First-principles data

Calculations on V5W2 (R-3m) with RPA@r2SCAN yield an E_form of 0.0 eV per atom.